Computed values

At the r2SCAN level, tetragonal Rh$_8$Al$_7$Sb (I4/mmm, no. 139) (close pair) shows a closest separation of the Sb atom pair of 3.332 Å.